DFT results

NiCuZn2 [Pmmm, No. 47] (+1.2% biaxial strain in the (010) plane) was studied in DFT (PBE), where its volume equals 12.6 Å³/atom.